Computed values

cubic In2O3, nearest-neighbor Vac_In–F_i pair, 6-fold O-coordinated In site, mean distance 2.19 Å, total magnetic moment 2 μB for q = 0 and 1 μB for q = -1 by hybrid DFT (HSE06) (remark: the same atoms are lower as another defect; one charge is never the lowest (negative U); such values missed their lab check) -> relaxation energy (charge 0, from the geometry of charge -1) 1.38 eV, Huang Rhys factor (charge 0, from the geometry of charge -1) 45, effective phonon energy (charge 0, along the 0/-1 configuration coordinate) 27 meV, effective phonon energy (charge -1, along the 0/-1 configuration coordinate) 33 meV
zinc-blende GaAs (F-43m, #216), Sb_Ga, total spin moment of 1 μB in the +1 charge state and 0 μB in the 0 charge state by HISS -> mass-weighted displacement ΔQ between the charge states (+1/0) 3.51 amu^½ Å, largest displacement of an atom between the charge states (+1/0) 0.16 Å
low-density non-crystalline InGaZnO4 (mass density 4.75 g/cm³), O atom (neighbours Ga at 1.86 Å (which has 4 O), In at 2.11 Å (5 O), In at 2.11 Å (5 O); 2.7 Å from the defect) at an O vacancy holding two H (charge 0; as two H on metals; the missing O was bonded to 2 In, 1 Ga and 1 Zn; nearest metals In at 2.0 Å, Ga at 2.3 Å, Zn at 2.6 Å, In at 2.6 Å and Zn at 3.5 Å) by LAK ΔSCF on r2SCAN geometries (remark: not checked against measurements; a learned potential made the glass; includes a lasting rearrangement of the glass) -> core-level O 1s binding-energy shift (relative to its element's mean in the defect-free film) 0.18 eV
gas-phase abstraction from SiH2I2 by GeH3 to form SiH2I and GeH3I by PBE0-D3(BJ)//ωB97X-D3(BJ) -> reaction enthalpy at 298 K 14.0 kJ/mol
the reaction NH3* → NH2* + H* on Mo(110) precovered with 1.7 acac per nm², 1.75 nm² cell, acac: acetylacetonate by harmonic transition-state theory on rev-vdW-DF2 (remark: this method missed its lab check on clean surfaces' barriers; the search may have missed a lower arrangement of the layer) -> log10 of the forward rate constant in s⁻¹ (200 °C) 6.3, log10 of the forward rate constant in s⁻¹ (300 °C) 7.4, log10 of the forward rate constant in s⁻¹ (400 °C) 8.1, log10 of the backward rate constant in s⁻¹ (300 °C, per site at unit coverages) -2.0
thermal ALD of IrAl on Al/Ir-terminated IrAl(110) from Ir(EtCp)(cod), then AlH3(N(CH3)3), doses: 10 Pa for 2 s then 100 Pa for 10 s, with 5 s purges, cod: 1,5-cyclooctadiene by a mean-field microkinetic model on r2SCAN+rVV10//rev-vdW-DF2 (worse than guessing on published processes) (remark: this model missed its lab check; the model has no sink for the precursor's carbon, so any that stays limits growth; the cycles deposit an excess of the co-reactant's metal, with solid AlN favoured; the co-reactant alone keeps depositing its own metal) -> net Al growth per cycle (300 °C) 790 atoms/nm², net Ir growth per cycle (300 °C) 0.00 atoms/nm²
oxidation of the Ge–H bond in the Ge cluster model GeH2(GeH3)-H by H2SO5 in aqueous solution, 1 mol dm⁻³ preassociated etchant, 3 further water molecules treated explicitly, oxidation in one elementary step by ωB97M-V/C-PCM//B3LYP-D4 (remark: this method missed its lab check; B3LYP-D4 and ωB97M-V disagree, so the saddle may be misplaced; probably too high, as this functional overestimates saddles with a long O-O bond; ωB97M-V's barriers for Ge and SiGe are far above those from measured etch rates) -> Gibbs energy barrier at 25 °C (largest rise from the reactants or any minimum reached first) 154.4 kJ/mol, log10 of the Eyring rate per bond in s⁻¹ (25 °C, 1 mol/L of preassociated etchant) -14.3
silicon (001)-2x1 passivated with hydrogen except at the sites involved, reaction Ga(CH3)2* + H* → GaCH3* + CH4(g) (elimination from an adsorbed fragment; the group's CH3 leaves with the other site's H, and its Ga atom bonds to that site) at the two atoms of one dimer (Si-Ga(CH3)2 and Si-H), simulation cell of area 2.36 nm² by r2SCAN+rVV10 -> change in the cell's outward dipole (at the transition state, from the surface before the step) 0.22 e Å, Hirshfeld charge of the reacting Si atom (at the transition state) -0.04 e, Hirshfeld charge of the reacting H atom (at the transition state) 0.00 e, Hirshfeld charge of the reacting Ga atom (at the transition state) 0.29 e, Hirshfeld charge of the reacting C atom (at the transition state) -0.17 e, change in the cell's outward dipole (after the step, with any gaseous product gone, from the surface before the step) 0.15 e Å
amorphous Ga-Zn-O with Ga:Zn = 2:1, Zn atom (bonded to 3 O and 1 H; to 4 O without the defect; 1.65 Å from the defect) at an O vacancy holding one H (charge -1; as H on metal; the missing O was bonded to 2 Ga and 1 Zn; nearest metals Zn at 1.8 Å, Ga at 1.8 Å, Ga at 2.4 Å, Ga at 3.0 Å and Ga at 3.2 Å) by HSE06 on r2SCAN geometries (remark: such values missed their lab check; a learned potential made the glass; it may ionize in a larger cell; metals trap two of the electrons; the sign means little, as η is near 1) -> quadrupole coupling C_Q of ⁶⁷Zn 13.9 MHz
the reaction NiCl2* + Si* → NiCl* + SiCl* on Si-terminated NiSi2(111) precovered with 15.6 Si per nm², 1.15 nm² cell by optB88-vdW//rev-vdW-DF2 (remark: the same calculation in rev-vdW-DF2 missed its lab check on clean surfaces' barriers; an adsorbed state may be short-lived; it may split as it lands; the surface itself rearranges; a lower path, on which other bonds change too, may exist; the path may rise further; only an estimate, as no saddle converged) -> activation barrier from the separately adsorbed reactants 0.64 eV
low quartz (SiO2), nearest-neighbor C_Si–S_O pair, charge -1, spin 1/2, about C1 symmetry, nucleus: O with 1 C at 1.36 Å and 1 Si at 1.62 Å, 1.36 Å from the atom with the most spin by PBEsol on HSE06 geometries (remark: a lower, rearranged state exists) -> isotropic ¹⁷O hyperfine coupling a -9.07 MHz, axial ¹⁷O hyperfine coupling b (A∥ = a + 2b) -18.1 MHz, quadrupole coupling eQVzz/h of ¹⁷O -8.92 MHz, net spin on the atom (in its Voronoi cell) 0.102 electrons
reaction Sc(Me-amd)3* → Sc(Me-amd)2* + Me-amd* on Al/Sc-terminated Al3Sc(111), Me-amd: N,N'-dimethylacetamidinate by harmonic transition-state theory on RPBE//rev-vdW-DF2 -> log10 of the reaction probability per collision from the gas (300 °C) -14.4
amorphous In-Zn-O with In:Zn = 1:2, O atom (bonded to 4 Zn; to 1 In and 3 Zn without the defect; 2.72 Å from the defect) at interstitial H (charge -1; as a hydroxyl; nearest metals Zn at 2.5 Å, Zn at 2.6 Å, Zn at 2.7 Å, Zn at 2.8 Å and Zn at 2.9 Å) by LAK on r2SCAN geometries (remark: such values missed their lab check; a learned potential made the glass; it may ionize in a larger cell; metals trap two of the electrons, and in HSE06 such forms are almost never as stable as charge +1; includes a lasting rearrangement of the glass; the sign means little, as η is near 1) -> quadrupole coupling C_Q of ¹⁷O 3.27 MHz
the gas-phase protolysis Nb(N(CH3)2)5 + HI → Nb(N(CH3)2)4I + HN(CH3)2 by collision theory for hard spheres 5 Å across (remark: not checked against measurements; no saddle was found, and the real rate may be far lower) -> log10 of an upper bound on the rate constant in cm³ molecule⁻¹ s⁻¹ (100 °C, high-pressure limit) -9.6, log10 of an upper bound on the rate constant in cm³ molecule⁻¹ s⁻¹ (200 °C, high-pressure limit) -9.6, log10 of an upper bound on the rate constant in cm³ molecule⁻¹ s⁻¹ (300 °C, high-pressure limit) -9.5, log10 of an upper bound on the rate constant in cm³ molecule⁻¹ s⁻¹ (400 °C, high-pressure limit) -9.5
exchange reaction AlH(CH3)2(g) + SiH4(g) → AlH2(CH3)(g) + SiH3CH3(g) by ωB97X-D3(BJ) -> activation entropy at 298 K and 1 bar (from separated reactants, singlet path) -162.0 J/(mol K), zero-point contribution to the activation enthalpy (from separated reactants, singlet path) 14.4 kJ/mol
amorphous In-Ga-O with In:Ga = 1:1, Ga atom (bonded to 5 O; 2.60 Å from the defect) at an O vacancy holding two H (charge +2; as one H on metal and a hydroxyl; the missing O was bonded to 3 Ga; nearest metals Ga at 1.9 Å, Ga at 2.0 Å, Ga at 2.4 Å, In at 3.3 Å and Ga at 3.3 Å) by HSE06 on r2SCAN geometries (remark: such values missed their lab check; a learned potential made the glass) -> quadrupole coupling C_Q of ⁷¹Ga 18.3 MHz
T-phase (P4mm) BaTiO3 (001) layer between two grounded Pt (001) contacts, 17 cation planes, BaO-terminated, fcc Pt strained to the film, abrupt single-domain model, Ca in place of all the outermost cations at the top interface, polarized away from the top interface by TASK on r2SCAN+rVV10 geometries (remark: not checked against measurements) -> out-of-plane electric field in the film (negative if it opposes the polarization) 0.8 MV/cm
bare Cu2O(111), etch step COF2(g) → COF (on 1 Cu and 1 O) + F (on 2 Cu), with the surface's Cu-Cu formed, and Cu-Cu, Cu-Cu, Cu-O and Cu-O parted (COF2 breaking its C-F bond), 1.24 nm² cell by r2SCAN+rVV10 (remark: not checked against measurements; the path starts from an adduct; the reference surface relaxed to a lower form; the saddle covers only a later part of the step; the surface is metastable, as it has a lower form) -> activation barrier (from the adsorbed state) 0.22 eV, transition-state energy (relative to the separated reactants) -0.64 eV, overall barrier (largest rise from any state to a later one) 0.22 eV
exchange reaction Co(CH2CHCH2)(CO)3(g) + SiCl4(g) → CoCl(CO)3(g) + SiCl3CH2CHCH2(g) by r2SCAN-D4//ωB97X-D3(BJ) (remark: not checked against measurements) -> reaction enthalpy at 298 K 65.8 kJ/mol
the reaction CH3OH* → CH3O* + H* on Ru(0001) precovered with 5.9 CH3 per nm², 1.02 nm² cell by rev-vdW-DF2 (remark: this method missed its lab check on clean surfaces' barriers) -> activation barrier from the adsorbed reactant 0.55 eV, reverse activation barrier from the separately adsorbed products 1.09 eV, energy of the transition state less that on the clean surface, both relative to the gas 0.10 eV
Pb2ZrTiO6 (R3m), Sc on Pb's site, on the 3a site with 9 O neighbours at a mean 2.77 Å, in the growth that favours it most, with chemical potentials relative to the elements of -5.92 eV for Sc and 0 eV for Pb by r2SCAN with HSE06 band edges (remark: not checked against measurements) -> formation energy with Fermi level at valence band top (charge +1) -0.57 eV, formation energy with Fermi level in mid gap 1.37 eV
polar orthorhombic (Pca21) Hf0.5Zr0.5O2 with Mg on 6.25% of the cation sites and W on 6.25% of the cation sites, stress-free, one quasi-random Hf14Zr14Mg2W2O64 cell, single domain, axis 1 the long one and 3 along the polarization as counted from fluorite by DFT (PBEsol) (remark: not checked against measurements) -> elastic constant C11 335 GPa, elastic constant C22 365 GPa, elastic constant C33 359 GPa, elastic constant C23 120 GPa, elastic constant C13 98 GPa, elastic constant C12 131 GPa
amorphous Ga-Zn-O with Ga:Zn = 1:2, Zn atom (bonded to 3 O; to 4 O without the defect; 1.95 Å from the defect) at an O vacancy (charge 0; the missing O was bonded to 1 Ga and 3 Zn; nearest metals Zn at 1.4 Å, Ga at 1.7 Å, Zn at 1.9 Å, Zn at 2.4 Å and Zn at 3.4 Å) by DFT (r2SCAN) (remark: not checked against measurements; a learned potential made the glass; with the core hole its sign may differ) -> initial-state Zn 1s binding-energy shift (relative to its element's mean in the defect-free film) 0.58 eV, initial-state Zn 1s binding-energy shift (relative to the same atom without the defect) 0.61 eV
capacitor at V = 0 (film: wurtzite Al0.67Sc0.33N (0001), both electrodes: TiN (111) with Ti termination), 8 cation planes thick, ordered alloy with zigzag chains of the rarer cation, rock-salt TiN strained to fit the film, abrupt single-domain model, polarized from bottom to top, with one N vacancy in the outermost layer at the bottom interface, one per 55 Å², neutral cell, planes counted from the interface that the polarization points away from by r2SCAN+rVV10 (remark: not checked against measurements; the electrode is strained by up to 5.6%) -> density of states at the Fermi level in cation plane 7 0.0060 per eV per cation, density of states at the Fermi level in cation plane 8 0.022 per eV per cation